DFT results

wurtzite ZnS [P63mc], started as wurtzite | LDA (remark: doubtful: it includes the strain energy of another functional's geometry) | total energy with respect to the P63mc structure (form 1): 2.84 meV atom⁻¹